Simulation summary

GaN(0001), with OH on three in four of the top Ga atoms and H2O on the rest, after adsorbing 7.6 HCl per nm², 1.05 nm² cell / r2SCAN+rVV10 (remark: a rebuilt layer, which a real surface needn't reach; the polar slab has an unscreened field; the starting surface has a lower form) / n$_{bb}$,broken per simulation cell 8